Simulation summary

When Eu2MgH6 [P-3m1] is calculated with DFT (r2SCAN), the VBM offset between the two spin channels is 2.51 eV and the onset of opposite-spin states above the bottom of the conduction band is 0.35 eV.

When AgCl$_{8}$CsV$_{2}$ [P-3] is calculated with r2SCAN+U+rVV10, the VBM offset between the two spin channels is 0.69 eV and the onset of opposite-spin states above the bottom of the conduction band is 0.83 eV.

When Cu2(SO4)3 [R-3] is calculated with DFT (r2SCAN), the VBM offset between the two spin channels is 0.07 eV and the onset of opposite-spin states above the bottom of the conduction band is 6.11 eV.

When Ag$_{3}$As$_{2}$O$_{8}$ [P2$_{1}$/c] is calculated with DFT (r2SCAN), the VBM offset between the two spin channels is 0.06 eV and the onset of opposite-spin states above the bottom of the conduction band is 0.07 eV.

When CeCs$_{3}$Te$_{6}$Y$_{2}$ [C2/m] is calculated with r2SCAN+rVV10, the VBM offset between the two spin channels is 0.69 eV and the onset of opposite-spin states above the bottom of the conduction band is 0.05 eV.

When Li$_{2}$O$_{4}$Rb$_{2}$Rh [C2/m] is calculated with DFT (r2SCAN), the VBM offset between the two spin channels is 0.24 eV and the onset of opposite-spin states above the bottom of the conduction band is 1.30 eV.

We ran r2SCAN+U on Co$_{9}$Li$_{3}$O$_{16}$ [P1] and found that its VBM offset between the two spin channels is 0.07 eV and its onset of opposite-spin states above the bottom of the conduction band is 0.01 eV.

When C$_{18}$H$_{20}$MnN$_{4}$O$_{8}$ [P-1] is calculated with r2SCAN+rVV10, the VBM offset between the two spin channels is 2.23 eV and the onset of opposite-spin states above the bottom of the conduction band is 0.01 eV.